Computed values

crystal & space group & theory & DFT energy gap shift ΔEg on conversion to the rutile-type polymorph [eV] & ΔV/V_initial (initial phase → rutile phase) [%] \\
\hline
fluorite cadmium fluoride & - & the relaxation of a second structure type (r²SCAN) & -0.22 & 17.0 \\
δ-yttrium dihydride & Fm-3m, no. 225 & the relaxation of a second structure type (r²SCAN) & 0.00 & 14.4 \\
IrSn2 & Fm-3m, no. 225 & the relaxation of a second structure type (r²SCAN) & 0.00 & 15.2 \\
PdGa2 & Fm-3m, no. 225 & the relaxation of a second structure type (r²SCAN) & 0.00 & 16.5 \\